Calculated properties

| Crystal | Symmetry | Case | Theory | Remark | Result |
|---|---|---|---|---|---|
| In5As2Sb3 | Imm2 | -4.5% biaxial strain in the (001) plane | r²SCAN | - | cell parameter a 4.311 Å; lattice constant b 21.57 Å; c-axis length 6.656 Å; density 5.844 g/cm³; average nearest-neighbor distance ⟨dNN⟩ 2.687 Å; minimum distance from In to its nearest neighbors 2.623 Å |
| SnVS₃Se | P3m1, no. 156 | - | LDA | - | volume 18.5 Å^3/atom |
| PtPd | P6₃/mmc, no. 194 | - | r²SCAN | - | volume 15.1 Å^3/atom |
| NaCdPS4 | I-4 | - | PBEsol | - | formation enthalpy -0.60 eV per atom |
| RbIBr₂ | P6₃/mmc, no. 194 | - | PBEsol | - | total (electronic + ionic) dielectric constant 5.6 |
| Li₂PbGeS₄ | I4̄2m, no. 121 | - | PBEsol | - | formation enthalpy -0.85 eV per atom |
| Ti2S | P63/mmc | - | PBEsol+DMFT | - | max. long-lived d moment (PM state) 0.107 Bohr magnetons; maximum equal-time d-shell moment 1.616 Bohr magnetons; m*/m_band 1.200 |
| Ba₂SrAs₂ | P3̄m1, no. 164 | ε_biax = +0.75% in the (0001) plane | r²SCAN | without LO-TO splitting | top zone-centre optical mode 140 cm-1 |
| wolframite-type MgWO4 | P2/c | - | PBEsol | - | lowest optical phonon frequency at Γ (imaginary shown as negative) 97.06 cm-1 |
| TiAuZnAl | Pmmm, no. 47 | - | PBEsol | without LO-TO splitting | top zone-centre optical mode 335 cm-1 |
| SrBi₂O₆ | P3̄1m, no. 162 | - | DD-RSH-CAM+SOC | - | theoretical lowest direct band-gap energy E_dir 4.427 eV |
| NiCuC4N4 | Cmcm | - | LDA | doubtful: it includes the strain energy of another functional's geometry | formation enthalpy 0.45 eV per atom |
| RuNiZnGa | F-43m | - | optB88-vdW | without LO-TO splitting | top zone-centre optical mode 231 cm-1 |
| VNO | P2₁/c, no. 14 | - | TASK | - | theoretical energy gap 0.88 eV |
| CaAl₂O₄ | P2₁/m, no. 11 | - | optB86b-vdW | - | theoretical lowest direct band-gap energy E_dir 5.241 eV |
| BiRhI₆ | C2, no. 5 | - | r²SCAN+D3(BJ) | - | CBM effective mass 1.13 m0 |